DFT results

r2SCAN+rVV10 predicts that LuInBr6 in C2 has an electron occupation of the 5d subshell per lutetium atom of 1.7, an electron occupation of the 4f subshell per lutetium atom of 14, a band center ε_4f − E_VBM of occupied Lu states of -3.43 eV, an electron occupation of the 5s subshell per indium atom of 0.9, a band center ε_5s − E_VBM of occupied In states of -5.56 eV and an electron occupation of the 5p subshell per indium atom of 1.5.
r²SCAN predicts that Y2Co4GaGe3 in P-4m2 has an electron occupation of the 4d subshell per yttrium atom of 2.1, a DOS-weighted average of E − EF over occupied Y 4d states of -2.71 eV, an electron occupation of the 3d subshell per cobalt atom of 7.9, a DOS-weighted average of E − EF over occupied Co 3d states of -1.80 eV, an electron occupation of the 4s subshell per gallium atom of 1.2 and a DOS-weighted average of E − EF over occupied Ga 4s states of -6.84 eV.
r²SCAN predicts that Au3SnBi in P2_1/c has an electron occupation of the 6s subshell per bismuth atom of 1.9, a DOS-weighted average of E − EF over occupied Bi 6s states of -11.05 eV, an electron occupation of the 6p subshell per bismuth atom of 3.3 and a DOS-weighted average of E − EF over occupied Bi 6p states of -3.45 eV.
r²SCAN gives LaCeMg2Hg4 in R-3m an electron occupation of the 4f subshell per cerium atom of 1.2, a DOS-weighted average of E − EF over occupied Ce 4f states of -0.59 eV, an electron occupation of the 5d subshell per mercury atom of 9.9 and a DOS-weighted average of E − EF over occupied Hg 5d states of -7.77 eV.
r²SCAN gives LiBi3O4Cl2 in Amm2 an electron occupation of the 6s subshell per bismuth atom of 1.7, a band center ε_6s − E_VBM of occupied Bi states of -8.07 eV, an electron occupation of the 6p subshell per bismuth atom of 1.4, a band center ε_6p − E_VBM of occupied Bi states of -3.18 eV, an electron occupation of the 2p subshell per oxygen atom of 5.0 and a band center ε_2p − E_VBM of occupied O states of -2.30 eV.
r²SCAN predicts that Al4GeO8 in C2/m has an electron occupation of the 3p subshell per aluminum atom of 0.7, a band center ε_3p − E_VBM of occupied Al states of -4.03 eV, an electron occupation of the 4s subshell per germanium atom of 0.6, a band center ε_4s − E_VBM of occupied Ge states of -7.86 eV, an electron occupation of the 4p subshell per germanium atom of 1.0 and a band center ε_4p − E_VBM of occupied Ge states of -4.69 eV.
r²SCAN predicts that Ir3GaAl2 in P4/mmm has an electron occupation of the 5d subshell per iridium atom of 8.2, a DOS-weighted average of E − EF over occupied Ir 5d states of -4.17 eV, an electron occupation of the 4s subshell per gallium atom of 1.0, a DOS-weighted average of E − EF over occupied Ga 4s states of -9.27 eV, an electron occupation of the 4p subshell per gallium atom of 2.2 and a DOS-weighted average of E − EF over occupied Ga 4p states of -5.96 eV.
r²SCAN predicts that La3Au9Ga2 in Immm has an electron occupation of the 5d subshell per lanthanum atom of 2.1, a DOS-weighted average of E − EF over occupied La 5d states of -2.90 eV, an electron occupation of the 4f subshell per lanthanum atom of 0.2, a DOS-weighted average of E − EF over occupied La 4f states of -2.30 eV, an electron occupation of the 5d subshell per gold atom of 9.6 and a DOS-weighted average of E − EF over occupied Au 5d states of -4.71 eV.
r²SCAN predicts that YNi2Al10 in Cmcm has an electron occupation of the 4d subshell per yttrium atom of 2.4, a DOS-weighted average of E − EF over occupied Y 4d states of -2.84 eV, an electron occupation of the 3d subshell per nickel atom of 8.9, a DOS-weighted average of E − EF over occupied Ni 3d states of -2.89 eV, an electron occupation of the 3p subshell per aluminum atom of 2.2 and a DOS-weighted average of E − EF over occupied Al 3p states of -4.55 eV.
r2SCAN+rVV10 predicts that C14H12CoN4O2 in C2/c has an electron occupation of the 2p subshell per nitrogen atom of 3.8, a band center ε_2p − E_VBM of occupied N states of -4.58 eV, an electron occupation of the 1s subshell per hydrogen atom of 0.7 and a band center ε_1s − E_VBM of occupied H states of -6.36 eV.
r²SCAN gives CaLa2NbO6 in R-3 an electron occupation of the 2p subshell per oxygen atom of 4.9 and a band center ε_2p − E_VBM of occupied O states of -5.17 eV.
r2SCAN+rVV10 predicts that C12H19NO7 in P2_1 has an electron occupation of the 2p subshell per carbon atom of 2.6, a band center ε_2p − E_VBM of occupied C states of -5.33 eV, an electron occupation of the 1s subshell per hydrogen atom of 0.7, a band center ε_1s − E_VBM of occupied H states of -5.34 eV, an electron occupation of the 2p subshell per oxygen atom of 4.5 and a band center ε_2p − E_VBM of occupied O states of -3.57 eV.
r²SCAN predicts that Ce2PdGa10 in I4/mmm has an electron occupation of the 5d subshell per cerium atom of 2.0, a DOS-weighted average of E − EF over occupied Ce 5d states of -2.87 eV, an electron occupation of the 4f subshell per cerium atom of 1.2, a DOS-weighted average of E − EF over occupied Ce 4f states of -0.54 eV, an electron occupation of the 4d subshell per palladium atom of 9.2 and a DOS-weighted average of E − EF over occupied Pd 4d states of -4.14 eV.
r²SCAN gives Ba3Lu2WO9 in P-3m1 an electron occupation of the 5p subshell per barium atom of 5.9, a band center ε_5p − E_VBM of occupied Ba states of -11.28 eV, an electron occupation of the 5d subshell per lutetium atom of 1.4, a band center ε_5d − E_VBM of occupied Lu states of -2.66 eV, an electron occupation of the 4f subshell per lutetium atom of 14 and a band center ε_4f − E_VBM of occupied Lu states of -1.47 eV.
r²SCAN predicts that Ba2In5Sn3 in Ibam has an electron occupation of the 5p subshell per barium atom of 6.0, a DOS-weighted average of E − EF over occupied Ba 5p states of -14.70 eV, an electron occupation of the 5s subshell per indium atom of 1.2, a DOS-weighted average of E − EF over occupied In 5s states of -5.64 eV, an electron occupation of the 5p subshell per indium atom of 2.2 and a DOS-weighted average of E − EF over occupied In 5p states of -3.28 eV.
r²SCAN gives La2GaN3 in C2/c an electron occupation of the 5d subshell per lanthanum atom of 1.5, a band center ε_5d − E_VBM of occupied La states of -2.08 eV, an electron occupation of the 4f subshell per lanthanum atom of 0.2, a band center ε_4f − E_VBM of occupied La states of -1.21 eV, an electron occupation of the 4s subshell per gallium atom of 0.7 and a band center ε_4s − E_VBM of occupied Ga states of -7.80 eV.
r2SCAN+rVV10 gives Rb2BaPbSb2 in Pmc2_1 an electron occupation of the 6p subshell per lead atom of 2.5, an electron occupation of the 5s subshell per antimony atom of 1.7, a band center ε_5s − E_VBM of occupied Sb states of -8.29 eV, an electron occupation of the 5p subshell per antimony atom of 4.3 and a band center ε_5p − E_VBM of occupied Sb states of -1.43 eV.
r²SCAN predicts that Mo4GaSiC2 in P-6m2 has an electron occupation of the 4d subshell per molybdenum atom of 5.2, a DOS-weighted average of E − EF over occupied Mo 4d states of -3.74 eV, an electron occupation of the 4s subshell per gallium atom of 1.1, a DOS-weighted average of E − EF over occupied Ga 4s states of -6.80 eV, an electron occupation of the 4p subshell per gallium atom of 2.1 and a DOS-weighted average of E − EF over occupied Ga 4p states of -3.61 eV.
r²SCAN gives Mg3GaN in Pm-3m an electron occupation of the 4s subshell per gallium atom of 1.7, a DOS-weighted average of E − EF over occupied Ga 4s states of -6.30 eV, an electron occupation of the 4p subshell per gallium atom of 3.3, a DOS-weighted average of E − EF over occupied Ga 4p states of -2.04 eV, an electron occupation of the 2p subshell per nitrogen atom of 5.0 and a DOS-weighted average of E − EF over occupied N 2p states of -3.57 eV.
r²SCAN gives Ca3Ag2F8 in P2/m an electron occupation of the 4d subshell per silver atom of 9.9, a band center ε_4d − E_VBM of occupied Ag states of -1.07 eV, an electron occupation of the 2p subshell per fluorine atom of 5.8 and a band center ε_2p − E_VBM of occupied F states of -3.27 eV.
r²SCAN predicts that CuAu8In2 in Immm has an electron occupation of the 5p subshell per indium atom of 2.3 and a DOS-weighted average of E − EF over occupied In 5p states of -3.99 eV.
r²SCAN predicts that K2Rh2SnO6 in C2/m has an electron occupation of the 3p subshell per potassium atom of 5.9, a band center ε_3p − E_VBM of occupied K states of -13.43 eV, an electron occupation of the 4d subshell per rhodium atom of 7.3, a band center ε_4d − E_VBM of occupied Rh states of -1.91 eV, an electron occupation of the 5s subshell per tin atom of 0.7 and a band center ε_5s − E_VBM of occupied Sn states of -6.64 eV.
r²SCAN gives CaLa2Ag3 in P4/mmm an electron occupation of the 5d subshell per lanthanum atom of 2.4, a DOS-weighted average of E − EF over occupied La 5d states of -1.70 eV, an electron occupation of the 4f subshell per lanthanum atom of 0.1, a DOS-weighted average of E − EF over occupied La 4f states of -1.53 eV, an electron occupation of the 4d subshell per silver atom of 9.8 and a DOS-weighted average of E − EF over occupied Ag 4d states of -5.02 eV.
r²SCAN predicts that Zr3CoAl3Sn2 in P-62m has an electron occupation of the 4d subshell per zirconium atom of 3.2, a DOS-weighted average of E − EF over occupied Zr 4d states of -2.23 eV, an electron occupation of the 3d subshell per cobalt atom of 7.9, a DOS-weighted average of E − EF over occupied Co 3d states of -2.27 eV, an electron occupation of the 3p subshell per aluminum atom of 2.2 and a DOS-weighted average of E − EF over occupied Al 3p states of -3.78 eV.
r²SCAN gives SrRhAsO6 in P312 an electron occupation of the 4d subshell per rhodium atom of 6.7, a band center ε_4d − E_VBM of occupied Rh states of -4.15 eV, an electron occupation of the 4s subshell per arsenic atom of 0.7, a band center ε_4s − E_VBM of occupied As states of -9.61 eV, an electron occupation of the 4p subshell per arsenic atom of 1.1 and a band center ε_4p − E_VBM of occupied As states of -5.94 eV.
r²SCAN predicts that Ca3La4Co2 in C2/m has an electron occupation of the 5d subshell per lanthanum atom of 2.4, a DOS-weighted average of E − EF over occupied La 5d states of -1.47 eV, an electron occupation of the 4f subshell per lanthanum atom of 0.2, a DOS-weighted average of E − EF over occupied La 4f states of -1.45 eV, an electron occupation of the 3d subshell per cobalt atom of 8.0 and a DOS-weighted average of E − EF over occupied Co 3d states of -1.69 eV.
r²SCAN predicts that V4SnC2Sb in P-6m2 has an electron occupation of the 2p subshell per carbon atom of 3.4, a DOS-weighted average of E − EF over occupied C 2p states of -4.44 eV, an electron occupation of the 5s subshell per antimony atom of 1.6, a DOS-weighted average of E − EF over occupied Sb 5s states of -10.17 eV, an electron occupation of the 5p subshell per antimony atom of 3.5 and a DOS-weighted average of E − EF over occupied Sb 5p states of -4.27 eV.
r²SCAN predicts that La2MnAgC in P4/mmm has an electron occupation of the 4d subshell per silver atom of 9.7, a DOS-weighted average of E − EF over occupied Ag 4d states of -5.01 eV, an electron occupation of the 2p subshell per carbon atom of 3.4 and a DOS-weighted average of E − EF over occupied C 2p states of -2.42 eV.
r2SCAN+rVV10 gives C6H18N4O4 in P2_1/c an electron occupation of the 2p subshell per carbon atom of 2.5, a band center ε_2p − E_VBM of occupied C states of -4.49 eV, an electron occupation of the 1s subshell per hydrogen atom of 0.6, a band center ε_1s − E_VBM of occupied H states of -5.48 eV, an electron occupation of the 2p subshell per oxygen atom of 4.8 and a band center ε_2p − E_VBM of occupied O states of -2.82 eV.
r²SCAN predicts that Y2SnN in R-3m has an electron occupation of the 4d subshell per yttrium atom of 1.8, a DOS-weighted average of E − EF over occupied Y 4d states of -2.64 eV, an electron occupation of the 5s subshell per tin atom of 1.5, a DOS-weighted average of E − EF over occupied Sn 5s states of -7.33 eV, an electron occupation of the 5p subshell per tin atom of 2.8 and a DOS-weighted average of E − EF over occupied Sn 5p states of -2.32 eV.
r²SCAN gives MgNi in Fd-3m an electron occupation of the 3d subshell per nickel atom of 9.0 and a DOS-weighted average of E − EF over occupied Ni 3d states of -1.84 eV.
r2SCAN+rVV10 predicts that C40H24F4N2O8Ru2 in P-1 has an electron occupation of the 2p subshell per carbon atom of 2.4, a DOS-weighted average of E − EF over occupied C 2p states of -6.42 eV, an electron occupation of the 2p subshell per oxygen atom of 4.6, a DOS-weighted average of E − EF over occupied O 2p states of -6.03 eV, an electron occupation of the 2p subshell per fluorine atom of 5.0 and a DOS-weighted average of E − EF over occupied F 2p states of -7.77 eV.